Within r2SCAN-D4/SMD//B3LYP-D4 with no outer waters, the aqueous conversion of [Mn(NH3)3(OH)(H2O)]⁺ (trigonal bipyramidal, sextet) to [Mn(NH3)3(OH)]⁺ (tetrahedral, sextet) (water gained or lost referenced to the liquid) (remark: not checked against measurements) is found to have a standard-state Gibbs free energy change (25 °C) of -0.9 kJ/mol.